DFT results

- Bi₂Te₂S, nanosheet, two layers, parallel, Te over S: PBE+D3(BJ) bilayer binding energy 0.415 J m-2
- Cu₂Li₄GeSb (space group P4̄m2), 1 + 1 superlattice: PBE V/N 15 Å^3/atom
- NbSe₂, nanosheet, two layers, parallel, Se over Se: LDA E_vac − EF 5.8 eV
- H₂CaCdO₂Cl₂ (space group P3m1), 2 + 2 superlattice: SevenNet-0 (machine-learned potential) E_form -1.7 eV per atom
- ZrTiNb2Si4 (space group Pmmm), 1 + 1 superlattice: r2SCAN mean density of states in a window of roughly ±0.4 eV centred on EF 0.447 states/eV per atom
- GaY₂ScN₄ (space group R3̄m): SevenNet-l3i5 (machine-learned potential) E_form -1.3 eV per atom
- Cd₂TeSe (space group P3m1): HSE06 calculated E_gap 0.8 eV
- InPd₂Ni₂Au₂Ge (space group P3m1), 1 + 1 superlattice: PBEsol ρ 12.42 g/cm^3, average nearest-neighbor distance 2.581 Å, unit cell dimension a 2.901 Å, c 16.73 Å, average distance from Ge to its 3 nearest neighbors 2.335 Å, average distance from In to its 3 nearest neighbors 2.594 Å